Calculated properties

Q: What does r2SCAN+rVV10 give for H2O2 adsorbate on the (101) surface of α-cristobalite SiO2 bearing 2.4 Me3SiO– and 2.4 OH groups per nm² (non-dissociative adsorption, θ = 0.61 nm⁻²) (remark: one of several forms of this termination; at best metastable, as a reacted form is lower in r2SCAN+rVV10)?
A: The shortest H-bond distance r(H···O), surface-donated is 1.73 angstrom, the largest change in d(O–H) from the free to the adsorbed molecule is 0.013 angstrom and the largest O-O bond length change upon adsorption is -0.007 angstrom.

Task: estimate the r2SCAN+rVV10 result for acetone adsorbed on TiN(111), with a full layer of O in the places of the next N, and H on one O in three (non-dissociative adsorption, θ = 1.08 nm⁻²) (remark: an idealized termination).
Answer: shortest H-bond distance r(H···O), surface-donated 1.72 angstrom

Task: estimate the r2SCAN+rVV10 result for SiMe3(NMe2) adsorbed on GaN(0001), with OH on three in four of the top Ga atoms and H2O on the rest (coverage 0.95 per nm², intact) (remark: the slab has an unscreened polarization field; the surface is metastable, as it has a lower form; at best metastable, as a reacted form is lower in r2SCAN+rVV10).
Answer: smallest H-acceptor separation among surface-donated O-H···N hydrogen bonds 1.93 angstrom, largest change in d(Si–N) from the free to the adsorbed molecule 0.028 angstrom, largest change in d(Si–C) from the free to the adsorbed molecule -0.014 angstrom and largest change in d(C–N) from the free to the adsorbed molecule 0.014 angstrom

Task: estimate the r2SCAN+rVV10 result for BuNH2 adsorbed on Si(100)-(2×1), with one OH and one H on each dimer, and every OH on the same side of the row (coverage 0.85 per nm², intact).
Answer: smallest H-acceptor separation among surface-donated O-H···N hydrogen bonds 1.59 angstrom

Q: What does r2SCAN+rVV10 give for HF adsorbed on hydroxylated MgO(111), with 13.1 bridging OH per nm² (coverage 1.09 per nm², intact) (remark: at best metastable, as a reacted form is lower in r2SCAN+rVV10)?
A: The shortest F-H···O hydrogen bond length, from adsorbate H to acceptor O is 1.39 angstrom and the largest change in d(F–H) from the free to the adsorbed molecule is 0.104 angstrom.

Q: What does r2SCAN+rVV10 give for SiMe3Cl adsorbed on hydroxylated hexagonal La2O3(0001), with 10.0 OH per nm² (non-dissociative adsorption, θ = 0.83 nm⁻²) (remark: one of several forms of this termination; the surface is metastable, as it has a lower form; at best metastable, as a reacted form is lower in r2SCAN+rVV10)?
A: The smallest H-acceptor separation among surface-donated O-H···Cl hydrogen bonds is 2.46 angstrom and the largest change in d(Si–Cl) from the free to the adsorbed molecule is 0.029 angstrom.

Q: What does r2SCAN+rVV10 give for atomic Cl adsorbed on 4H-SiC(0001), with one OH on each top Si atom (surface coverage 1.02 /nm²) (remark: a self-trapped state could be lower; the gap nearly closes, so it's sensitive to the cell and method; an idealized termination)?
A: The smallest H-acceptor separation among surface-donated O-H···Cl hydrogen bonds is 1.87 angstrom.

Q: What does r2SCAN+rVV10 give for SiMe3(NMe2) adsorbed on β-Si3N4(0001) with 6.0 NH2 and 6.0 NH per nm² (non-dissociative adsorption, θ = 0.67 nm⁻²)?
A: The shortest H-bond distance r(H···N), surface-donated is 2.13 angstrom.